Simulation summary

Calculations on SrS2 in I4/mcm with HSE06 yield a calculated direct band gap of 3.03 eV. With r2SCAN, we obtain for the (112) surface of Mg2Rh4GaGe in P4/mmm an adsorption energy E_ads of H at the r2SCAN level of -0.80 eV. Calculations on the (211) surface of BaAg2SiS4 in I-42m with r2SCAN yield a surface energy of 0.5 J/m2. With HSE06, we obtain for calcium tellurate (CaTeO4) in P2/c a calculated E_g of 3.9 eV. With r2SCAN, we obtain for the (001) surface of SrCa3Si4 in Pmm2 a surface energy of 0.5 J/m2. Calculations on the Mg3AuGa3 (11-1) surface in C2/m with r2SCAN yield a surface energy of 0.8 J/m2. With r2SCAN+rVV10, we obtain for SrBi2O6 in P-31m a bulk modulus K of 86 GPa. With PBEsol, we obtain for Sc35FeSb18P18 in P3m1 a magnetic moment per atom of 0.0 μB/atom. Calculations on Ag2TiO3 in C2/c (element: Ag, temperature: 500, vacancies: 0) with PET-MAD corrected by r2SCAN, by classical dynamics (remark: an upper limit) yield a base-10 logarithm of the silver tracer diffusion coefficient (or its upper limit) in the pristine crystal at 500 K from molecular dynamics using a DFT-corrected interatomic potential of -8.19 cm²/s and a log10 partial ionic conductivity of silver at 500 K with no defects introduced (DFT-corrected force-field MD, value or upper bound) of -3.22 S/cm. Calculations on HfRhGe in P-62m with r2SCAN yield a magnetic moment per atom of 0.0 μB/atom. With r2SCAN, we obtain for CuPtPSe2 in Cmc21 a magnetic moment per atom of 0.0 μB/atom. Calculations on the ThIr2Si2 (102) surface in P4/nmm with r2SCAN yield a surface energy of 1.9 J/m2. Calculations on interstitial Be (Be_i) in HfZr5N4 in C2/m with r2SCAN yield a binding energy of a single interstitial Be atom of -0.58 eV, a ΔV on adding one Be atom of 8.9 Å^3 and a change in the cell's net magnetic moment due to a single beryllium interstitial of 0.00 μB. With r2SCAN, we obtain for the PrIrAl4Si2 (101) surface in P4/mmm a vacuum work function of 3.8 eV. With GW (G₀W₀@r2SCAN), we obtain for CaPdO2 in C2/m a calculated E_g of 2.8 eV. Calculations on ZrTi2O6 in Pbcn with r2SCAN yield a ΔE_f of -3.5 eV/atom.